Task: estimate the r²SCAN result for TaO(AsO4) in Pca21.
Answer: magnetization M 0.00 μB per atom

Q: What does r²SCAN give for monoclinic Li$_{4}$La$_{3}$Ag$_{4}$As$_{6}$ in Cm?
A: The magnetization M is 0.00 μB per atom.

Task: estimate the PBEsol result for cubic HfRe in Pm-3m.
Answer: magnetization M 0.00 μB per atom

Task: estimate the HSEsol result for scheelite-type zirconium orthosilicate.
Answer: magnetization M 0.00 μB per atom

Task: estimate the r²SCAN result for Li3Fe6Ge4 in Immm.
Answer: magnetization M 0.00 μB per atom

Task: estimate the r²SCAN+rVV10 result for cubic HgGe$_{20}$Sb$_{3}$I$_{3}$ in Pm-3n.
Answer: magnetization M 0.00 μB per atom

Q: What does r²SCAN give for CsLaMgTe3 in Cmcm?
A: The magnetization M is 0.00 μB per atom.

Q: What does HSE06 give for triclinic Mo$_{7}$Si$_{16}$AsO$_{48}$ in P1 (remark: the magnetic order is undecided)?
A: The magnetization M is 0.01 μB per atom.

Q: What does r²SCAN give for tetragonal ordered Ge$_{0.1}$Si$_{0.9}$ in I-4?
A: The magnetization M is 0.00 μB per atom.

Q: What does r²SCAN+U give for triclinic Mn$_{8}$Sb$_{16}$O$_{33}$ in P1 (remark: the magnetic order is undecided)?
A: The magnetization M is 0.32 μB per atom.

Task: estimate the r²SCAN+U+rVV10 result for monoclinic Cu$_{2}$Ti$_{3}$O$_{8}$ in C2/m.
Answer: magnetization M 0.00 μB per atom

Task: estimate the PBEsol result for cubic LiTl$_{8}$YCu$_{6}$F$_{24}$ in Pm-3.
Answer: magnetization M 0.15 μB per atom

Task: estimate the HSE06+D3 result for monoclinic Hg$_{2}$SO$_{3}$F$_{4}$ in P2$_{1}$.
Answer: magnetization M 0.00 μB per atom

Task: estimate the r²SCAN result for tetragonal NaGaSi in P4/nmm.
Answer: magnetization M 0.00 μB per atom

Q: What does HSEsol give for CaZnO2 in R-3m?
A: The magnetization M is 0.00 μB per atom.

Q: What does PBEsol give for orthorhombic Pt$_{2}$TlSi in Pmmn?
A: The magnetization M is 0.00 μB per atom.

Task: estimate the optB86b-vdW result for InSiS in R-3m.
Answer: magnetization M 0.00 μB per atom

Q: What does PBEsol give for hexagonal Re$_{3}$B$_{4}$ in P6$_{3}$/mmc?
A: The magnetization M is 0.00 μB per atom.

Task: estimate the r²SCAN result for tetragonal Al$_{2}$SnS$_{4}$ in I422.
Answer: magnetization M 0.00 μB per atom

Q: What does r²SCAN give for cubic Lu$_{4}$Cu$_{3}$Ag in Im-3m?
A: The magnetization M is 0.00 μB per atom.

Task: estimate the r²SCAN+D4 result for triclinic Hg$_{2}$OCl$_{2}$ in P-1.
Answer: magnetization M 0.00 μB per atom

Q: What does r²SCAN+rVV10 give for monoclinic Hg$_{2}$Al$_{4}$GeSiAs$_{8}$ in Pm?
A: The magnetization M is 0.00 μB per atom.

Task: estimate the r²SCAN result for Tl2HfO3 in Cmcm.
Answer: magnetization M 0.00 μB per atom

Q: What does r²SCAN give for orthorhombic Zr$_{3}$SnO$_{7}$ in Pmmn?
A: The magnetization M is 0.00 μB per atom.